OFR2 gives substitutional Cs on the K site (Cs_K) (site 2 of 2) in K2NaSbCl6 (space group R3) (1 out of 8) (remark: doubtful: it includes the strain energy of another functional's geometry) a substitutional energy of -0.24 eV.

r2SCAN+SOC predicts that substitutional Hg on the Ga site (Hg_Ga) (site 2 of 3) in Ca2Ir3ZnGa4 (space group P-4m2) (1 out of 16) has a substitutional energy of 1.73 eV.

MS-PBEl gives substitutional P on the As site (P_As) in chalcopyrite ZnSnAs2 (space group I-42d) (1 out of 16) (remark: doubtful: it includes the strain energy of another functional's geometry) a substitutional energy of 0.03 eV.

DFT-LDA gives Sn substituting for Tl in Cu2TlInS4 (space group I-4) (1 in 4) (remark: doubtful: it includes the strain energy of another functional's geometry) a substitutional energy of -0.02 eV.

r2SCAN meta-GGA predicts that substitutional Ge on the Sn site (Ge_Sn) in PdAgSn4 (space group P4/mmm) (1 out of 16) has a substitutional energy of 0.43 eV.

r2SCAN meta-GGA gives substitutional As on the Si site (As_Si) (4-fold site) in Ca2Ir4ZnSi3 (space group P-4m2) (1 out of 9) a substitutional energy of 0.40 eV.

DFT-LDA gives Au substituting for Ni (12-fold site) in LaNi6Cu6 (space group C2/m) (1 in 12) (remark: doubtful: it includes the strain energy of another functional's geometry) a substitutional energy of -0.17 eV.

SOGGA predicts that substitutional In on the Ge site (In_Ge) (next to 2 Ge, 3 Si, 3 Ti and 2 Zr) in ordered Zr0.25Ti0.75Ge0.75Si1.25 (space group P2) (1 out of 9) (remark: doubtful: it includes the strain energy of another functional's geometry) has a substitutional energy of 1.62 eV.

PET-OMat-S (machine-learned potential) predicts that substitutional Li on the Zn site (Li_Zn) in YRh2Zn3 (space group P6/mmm) (1 out of 18) has a substitutional energy of 0.46 eV.

MACE-MPA-0 (machine-learned potential) predicts that substitutional Nb on the Ta site (Nb_Ta) (site 1 of 2) in TiTa2WN4 (space group P3m1) (1 out of 8) has a substitutional energy of -0.08 eV.

MACE-MPA-0 (machine-learned potential) gives Se substituting for S in Y6ZnTe3S2 (space group C2/m) (1 in 6) a substitutional energy of 0.37 eV.

HSE06+D3(BJ) predicts that substitutional S on the Te site (S_Te) in Nb2Te (space group P4/nmm) (1 out of 8) has a substitutional energy of -1.23 eV.

MACE-MPA-0 (machine-learned potential) predicts that substitutional Sc on the Ta site (Sc_Ta) in TaMn2Ga (space group P4/mmm) (1 out of 8) (remark: doubtful: it relaxed to a cell whose proportions differ from the given one's by over 8%) has a substitutional energy of 0.28 eV.

r2SCAN+SOC gives substitutional Ta on the W site (Ta_W) in WH (space group P-3m1) (1 out of 18) (remark: doubtful: it includes the strain energy of another functional's geometry) a substitutional energy of -0.39 eV.

N12 predicts that Al substituting for Co in B2 CoGa (space group Pm-3m) (1 in 16) has a substitutional energy of 1.58 eV.

PET-OMat-S (machine-learned potential) predicts that substitutional As on the S site (As_S) (next to 2 Sn and 1 Zr) in ordered Zr0.5Ti0.5SnS4 (space group P2/m) (1 out of 16) (remark: doubtful: it includes the strain energy of another functional's geometry) has a substitutional energy of 1.78 eV.

PET-OMat-S (machine-learned potential) predicts that substitutional Te on the S site (Te_S) (next to 2 Al) in AcAlS3 (space group C2/m) (1 out of 18) has a substitutional energy of 1.85 eV.

GGA-PBEsol predicts that substitutional Ni on the Ir site (Ni_Ir) (next to 4 Ir and 8 Nb) in Nb3Ir4Zn (space group P4/mmm) (1 out of 16) has a substitutional energy of 0.77 eV.

HSE06 hybrid DFT predicts that Al substituting for B in Sr2Pt6BSb (space group R-3m) (1 in 4) has a substitutional energy of 0.74 eV.

rev-vdW-DF2 predicts that substitutional Ta on the Pt site (Ta_Pt) in B20 PtAl (space group P213) (1 out of 32) (remark: doubtful: it includes the strain energy of another functional's geometry) has a substitutional energy of 3.23 eV.

GGA-PBEsol predicts that substitutional Pb on the Al site (Pb_Al) (next to 4 Pt) in Pt2CuAl3 (space group P-4m2) (1 out of 12) has a substitutional energy of 1.90 eV.

GGA-PBEsol predicts that substitutional Ag on the Si site (Ag_Si) in Fe5B2Si (space group I4/mcm) (1 out of 4) (remark: doubtful: it relaxed to a cell whose proportions differ from the given one's by over 8%) has a substitutional energy of 4.02 eV.

PET-OMat-S (machine-learned potential) gives Se substituting for Bi (site 3 of 3) in Y4SbBi3 (space group P2/c) (1 in 12) a substitutional energy of -1.78 eV.

MACE-MPA-0 (machine-learned potential) predicts that Al substituting for Sn in TiSnTe4 (space group I-4) (1 in 5) has a substitutional energy of -0.29 eV.